{"compound": "Gd3Cu3Sb4", "space_group": "I-43d, #220", "method": "DFT (r2SCAN)", "modulus of elasticity in shear [GPa]": 53.7, "modulus of elasticity in tension [GPa]": 132, "ν": 0.23, "ρ [g/cm³]": 8.59, "bulk modulus (K) [GPa]": 80.4, "elastic anisotropy (universal index)": 0.00}
{"compound": "Ca2Mg2As2O", "space_group": "I4/mmm", "method": "DFT (r2SCAN)", "modulus of elasticity in shear [GPa]": 54.6, "modulus of elasticity in tension [GPa]": 130, "ν": 0.19, "ρ [g/cm³]": 3.69, "bulk modulus (K) [GPa]": 71.0, "elastic anisotropy (universal index)": 0.21}